Simulation summary

## monoclinic AgCuF3 (space group No. 15)
r²SCAN results
nearest neighbours (Cu–F): 1.89 Å
nearest neighbours (Ag–F): 2.38 Å

## monoclinic CsBeVTe3 (space group No. 11)
r2SCAN+rVV10 results
nearest neighbours (Be–Te): 2.41 Å
nearest neighbours (V–Te): 2.65 Å
nearest neighbours (Cs–Te): 3.79 Å

## trigonal Eu2(CN2)F2 (space group No. 164)
r²SCAN results
nearest neighbours (C–N): 1.23 Å
nearest neighbours (Eu–F): 2.49 Å

## SrLa2MgCo (space group P4/mmm)
r²SCAN results
nearest neighbours (La–Co): 2.68 Å
nearest neighbours (Mg–Co): 2.73 Å
nearest neighbours (Sr–Mg): 3.79 Å

## Cs(BF4)2 (space group C2/m)
r²SCAN results
nearest neighbours (B–F): 1.37 Å
nearest neighbours (Cs–F): 3.09 Å

## tetragonal Ca2ZrPt4Ga3 (space group No. 115)
r²SCAN results
nearest neighbours (Pt–Ga): 2.48 Å
nearest neighbours (Zr–Pt): 2.68 Å
nearest neighbours (Ca–Ga): 3.17 Å

## triclinic MnFe5(PO4)6 (space group No. 1)
r2SCAN+U results
nearest neighbours (P–O): 1.49 Å
nearest neighbours (Mn–O): 1.87 Å
nearest neighbours (Fe–O): 1.89 Å

## monoclinic Fe2Pd3Pt4 (space group No. 12)
r²SCAN results
nearest neighbours (Pd–Pd): 2.70 Å
nearest neighbours (Fe–Pt): 2.71 Å
nearest neighbours (Pd–Pt): 2.71 Å

## orthorhombic Y4AuCSb (space group No. 63)
r²SCAN results
nearest neighbours (Y–C): 2.40 Å
nearest neighbours (Y–Au): 2.89 Å
nearest neighbours (Y–Sb): 3.04 Å

## monoclinic AuSbAs2 (space group No. 12)
r²SCAN results
nearest neighbours (As–As): 2.47 Å
nearest neighbours (Au–As): 2.64 Å
nearest neighbours (Au–Sb): 2.89 Å

## monoclinic KSr2MnBr8 (space group No. 10)
r2SCAN+U+rVV10 results
nearest neighbours (Mn–Br): 2.49 Å
nearest neighbours (Sr–Br): 3.00 Å
nearest neighbours (K–Br): 3.09 Å

## rhombohedral IrS2Br (space group No. 166)
r²SCAN results
nearest neighbours (Ir–S): 2.38 Å
nearest neighbours (S–Br): 2.47 Å

## PbDyCuSe3 (space group Pnma)
r²SCAN results
nearest neighbours (Cu–Se): 2.42 Å
nearest neighbours (Dy–Se): 2.83 Å
nearest neighbours (Pb–Se): 3.13 Å

## aluminate sodalite Cd4Al6O12Te
r²SCAN results
nearest neighbours (Al–O): 1.76 Å
nearest neighbours (Cd–O): 2.21 Å
nearest neighbours (Cd–Te): 2.80 Å

## triclinic KAg2BiF8 (space group No. 2)
r²SCAN results
nearest neighbours (Ag–F): 2.03 Å
nearest neighbours (Bi–F): 2.29 Å
nearest neighbours (K–F): 2.59 Å

## triclinic C17H18BrO2P (space group No. 2)
r2SCAN+rVV10 results
nearest neighbours (H–O): 0.98 Å
nearest neighbours (C–H): 1.08 Å
nearest neighbours (C–C): 1.33 Å
nearest neighbours (C–O): 1.42 Å
nearest neighbours (P–O): 1.50 Å
nearest neighbours (C–Br): 1.93 Å